First-principles data

| Crystal | Symmetry | Theory | Remark | Formation energy [eV/atom] |
|---|---|---|---|---|
| Ti3Zr2N5 | R-3m | PBE | doubtful: it includes the strain energy of another functional's geometry | -1.67 |